formula  space group  theory  density [g/cm³]  energy above competing phases [meV/atom]  cohesive energy [eV/atom]
Sb<sub>2</sub>SiS<sub>5</sub>  P2<sub>1</sub>/c  r2SCAN+rVV10  3.33  41  3.66
CsMgCl<sub>3</sub>·6H<sub>2</sub>O  C2/c  DFT-r2SCAN  2.00  -6  3.57